First-principles data

RPBE//r²SCAN+rVV10 run on α-cristobalite SiO2(101) with 4.9 single silanols per nm², etch step (*O)3Si(SH) + HF(g) + H2O(g) → (*O)2SiF(SH) + *OH + H2O(g) (HF breaking the Si-O back bond, with H2O as the proton's relay), 1.63 nm² cell (remark: not checked against measurements) finished: simultaneous adsorption energy of both reactant molecules (below zero when bound) = -0.78 eV, reaction energy from separated reactants to separated products = 1.03 eV, energy of reaction for the most favourable site examined, with reactants and products at infinite separation = -0.08 eV, E(adsorbed products) − E(separated reactants) = 0.81 eV